Computed values

crystal, space group, case, method, binding energy of one added Kr atom [eV], volume that one added Kr atom takes up [Å³], change of the cell's net moment with one Kr atom added [μB]
V2SiO7, Pa-3, interstitial Kr, DFT-r2SCAN, -2.66, 0.6, 0.00